Simulation summary

threefold-coordinated Si atom with one dangling bond and three Si neighbours, near the interface between SiO2 and Si(001) (model no. 3), 0.8 Å into the Si from interface 2, total charge 0, reaction: Si• + NH3 → Si-NH2 + H / LC-ωPBE + transition-state theory with a kT/h prefactor (remark: one path at one site in one model; the bonds that change differ from those named; the released atom ends up bonded, not free; the products have a lower arrangement; not checked against measurements) / log10 k_−1 (k_−1 in s⁻¹, reverse step, ZPE-corrected) at 125 °C 4.1 / log10 k_−1 (k_−1 in s⁻¹, reverse step, ZPE-corrected) at 400 °C 7.9
undercoordinated Ge atom (three bonds to Si, one dangling bond) near the boundary between SiO2 and the (001) surface of relaxed Si0.75Ge0.25, 0.5 Å into the Si0.75Ge0.25 from interface 2, total charge +1, reaction: Ge-H → bare Ge + H in a nearby bond / r2SCAN + transition-state theory with a kT/h prefactor (remark: one path at one site in one model; the products have a lower arrangement; the same calculation in HSE06 missed its lab check) / log10 k_−1 (k_−1 in s⁻¹, reverse step, ZPE-corrected) at 125 °C 7.1 / log10 k_−1 (k_−1 in s⁻¹, reverse step, ZPE-corrected) at 400 °C 9.7
C dangling bond back-bonded to three Si atoms near the interface of SiO2 on the polar (0001) and (000-1) faces of 4H-SiC, 0.8 Å into the 4H-SiC from interface 2, the C face, (000-1), of 4H-SiC against SiO2, total charge +1, reaction: C-H → bare C + H on a nearby anion / HISS + transition-state theory with a kT/h prefactor (remark: one path at one site in one model; the products have a lower arrangement; the same calculation in HSE06 missed its lab check) / log10 k_−1 (k_−1 in s⁻¹, reverse step, ZPE-corrected) at 125 °C 4.5 / log10 k_−1 (k_−1 in s⁻¹, reverse step, ZPE-corrected) at 400 °C 8.2
threefold-coordinated Si atom bonded to two Si and one O, close to the HfO2/Si(001) interface, 0.4 Å into the Si from interface 1, the upper (001) face of Si against HfO2, total charge +1, reaction: Si-H → bare Si + H in a nearby bond / HSE06 + transition-state theory with a kT/h prefactor (remark: one path at one site in one model; this method missed its lab check) / log10 k_−1 (k_−1 in s⁻¹, reverse step, ZPE-corrected) at 125 °C 2.2 / log10 k_−1 (k_−1 in s⁻¹, reverse step, ZPE-corrected) at 400 °C 6.8
an O vacancy near the interface of amorphous Al2O3 on monolayer MoS2, 6.2 Å into the amorphous Al2O3 from interface 1, total charge 0, reaction: the O vacancy + H2 → 2 H on its cations / RPBE + transition-state theory with a kT/h prefactor (remark: one path at one site in one model; may include a change elsewhere in the stack; the H2 is bound to the site; more than one step, with one saddle converged; not checked against measurements) / log10 k_−1 (k_−1 in s⁻¹, reverse step, ZPE-corrected) at 125 °C -20.1 / log10 k_−1 (k_−1 in s⁻¹, reverse step, ZPE-corrected) at 400 °C -6.4
O vacancy near the interface of amorphous SiO2 on monolayer MoS2, 4.5 Å into the amorphous SiO2 from interface 1, total charge 0, reaction: Si-Si + H2O → Si-OH + H-Si / HSE06+D3(BJ) + transition-state theory with a kT/h prefactor (remark: one path at one site in one model; may include a change elsewhere in the stack; the products have a lower arrangement; not checked against measurements) / log10 k_−1 (k_−1 in s⁻¹, reverse step, ZPE-corrected) at 125 °C -20.8 / log10 k_−1 (k_−1 in s⁻¹, reverse step, ZPE-corrected) at 400 °C -6.8
As dangling bond with mixed Al/Ga/In back bonds (one of each) near the As-terminated In0.5Ga0.5As(001)/Al2O3 interface, 1.1 Å into the In0.5Ga0.5As from interface 1, the upper As-terminated (001) face of In0.5Ga0.5As against Al2O3, total charge 0, reaction: among the atoms of As-H + HF, a step that breaks As-H, Al-O and F-H and forms As-As, O-Al, O-Al, Al-O, Al-O and H-H / HISS + transition-state theory with a kT/h prefactor (remark: one path at one site in one model; a more direct path may be much lower; an end point may not be fully relaxed; may include a change elsewhere in the stack; not checked against measurements) / log10 k_−1 (k_−1 in s⁻¹, reverse step, ZPE-corrected) at 125 °C -7.3 / log10 k_−1 (k_−1 in s⁻¹, reverse step, ZPE-corrected) at 400 °C 1.2
undercoordinated In with one dangling bond, two bonds to P and one to O near the interface of Al2O3-capped, In-terminated InP(001), 0.4 Å into the InP from interface 2, the lower cation-terminated (001) face of InP against Al2O3, total charge +1, reaction: In-H → bare In + H in a nearby bond / HISS + transition-state theory with a kT/h prefactor (remark: one path at one site in one model; the atom ends bonded to another, not bare; the bonds that change differ from those named; the products have a lower arrangement; not checked against measurements) / log10 k_−1 (k_−1 in s⁻¹, reverse step, ZPE-corrected) at 125 °C 3.7 / log10 k_−1 (k_−1 in s⁻¹, reverse step, ZPE-corrected) at 400 °C 7.7
nitrogen vacancy near the HfO2/GaN(0001) interface, 1.5 Å into the GaN from interface 1, the Ga face, (0001), of GaN against HfO2, total charge +2, reaction: H in the N vacancy → the vacancy + H on a nearby anion / HISS + transition-state theory with a kT/h prefactor (remark: one path at one site in one model; an end point may not be fully relaxed; the products have a lower arrangement; not checked against measurements) / log10 k_−1 (k_−1 in s⁻¹, reverse step, ZPE-corrected) at 125 °C 2.1 / log10 k_−1 (k_−1 in s⁻¹, reverse step, ZPE-corrected) at 400 °C 6.8
V_O close to an interface of Si(001)/SiO2/Al-doped HfO2, 0.8 Å into the amorphous SiO2 from interface 2, the first interface of SiO2 with HfO2, total charge 0, reaction: Si-Si + a free H atom → Si• + H-Si, or a bridge of H / HSE06 + transition-state theory with a kT/h prefactor (remark: one path at one site in one model; may include a change elsewhere in the stack; not checked against measurements) / log10 k_−1 (k_−1 in s⁻¹, reverse step, ZPE-corrected) at 125 °C 3.3 / log10 k_−1 (k_−1 in s⁻¹, reverse step, ZPE-corrected) at 400 °C 7.4
an O vacancy near the interface of amorphous La2O3 on amorphous SiO2, 1.2 Å into the amorphous SiO2 from interface 1, total charge 0, reaction: Si-Si + HF → Si-F + H-Si / HSE06 + transition-state theory with a kT/h prefactor (remark: one path at one site in one model; may include a change elsewhere in the stack; the products have a lower arrangement; not checked against measurements) / log10 k_−1 (k_−1 in s⁻¹, reverse step, ZPE-corrected) at 125 °C -20.8 / log10 k_−1 (k_−1 in s⁻¹, reverse step, ZPE-corrected) at 400 °C -6.8